First-principles data

HCHO⁺ + F dissociation channel of the isolated, rearranged CH2FO⁺ ion, parent molecule: fluoromethoxy radical
functional: ωB97M-V//ωB97X-D3(BJ)
remark: not checked against measurements
reaction energy for dissociation at 0 K: 5.46 eV